First-principles data

According to r2SCAN+rVV10, the band of the torsion of OH bonded to Si (one mode per cell) at the reacting site after the step O-Ru(C5H5)* + H2O → O-Ru(OH)* + CpH (earlier: RuCp2 binds at O-H and loses Cp as CpH) on α-cristobalite SiO2(101) slab bearing 4.9 single silanols (≡Si-OH) per square nanometer of surface (in-plane cell area of 1.6 nm²) (remark: not checked against measurements; the product may have lower forms) has an out-of-plane IR intensity per cell of 3.8 km/mol.